DFT results

When rhombohedral InCrO<sub>2</sub> (space group R-3m) is calculated with PBEsol+DMFT, the largest lasting magnetic moment of any d shell in the paramagnetic regime is 2.925 μ_B and the largest instantaneous d-shell magnetic moment is 3.066 μ_B.
We ran PBEsol+DMFT on LuRh2PtB (space group P4/mmm) and found that its largest lasting magnetic moment of any d shell in the paramagnetic regime is 0.044 μ_B and its largest instantaneous d-shell magnetic moment is 1.192 μ_B.